Simulation summary

We ran PET-MAD-S 1.6 (machine-learned potential) on HgMg4Te5 (space group R3m) and found that its bulk modulus B0 is 36 GPa.
We ran MACE-MPA-0 (machine-learned potential) on NbTa4Mo (space group #12) and found that its bulk modulus B0 is 214 GPa.
We ran SevenNet-l3i5 (machine-learned potential) on LuCuO2 (space group #166) and found that its bulk modulus B0 is 117 GPa.
When AgRuNi2C (space group #123) is calculated with DFT-PBEsol, the bulk modulus B0 is 235 GPa.
When Cu2MnSiSe4 (space group #121) is calculated with MACE-MPA-0 (machine-learned potential), the bulk modulus B0 is 59 GPa.
We ran DFT-PBEsol on Sc2InTe (space group R-3m) and found that its bulk modulus B0 is 66 GPa.
When V3Sb (space group #63) is calculated with DFT-r2SCAN, the bulk modulus B0 is 151 GPa.
We ran DFT-HSE06 on CaRh3Si2 (space group #191) and found that its bulk modulus B0 is 167 GPa.